Within DFT (r2SCAN), CuInSeS (C2, no. 5) (P1 ordering, 50% unlike pairs) is found to have a total energy with respect to the Cc-ordered phase of 67.85 meV per atom.
MgZn$_{2}$Te$_{3}$ (Imm2, no. 44) was studied in MACE-MPA-0 (machine-learned potential), where its total energy with respect to the Cc-ordered phase equals 0.284 meV per atom.
MgHg$_{2}$S$_{3}$ (Cm, no. 8) (ordered Imm2 structure) was studied in DFT (PBEsol), where its total energy with respect to the Cc-ordered phase equals -0.268 meV per atom.
Within DFT (r2SCAN), AlGaSSe$_{2}$ (Cm, no. 8) (Cm ordering, 71% unlike pairs) is found to have a total energy with respect to the Cc-ordered phase of 0.095 meV per atom.